crystal & symmetry & system & method & computed band-gap energy (E$_g$) in the PV cell [eV] \\
\hline
ordered ZnSe$_{0.5}$S$_{0.5}$ & I$\bar{4}$2d, No. 122 & light: 405, lifetime: 1, gap: HSE06, bands: semilocal & HSE06, with r²SCAN's spin-orbit correction & 2.83 \\